* Ag<sub>3</sub>Ga<sub>4</sub> (#2): DFT (r2SCAN) V/N 18 Å^3/atom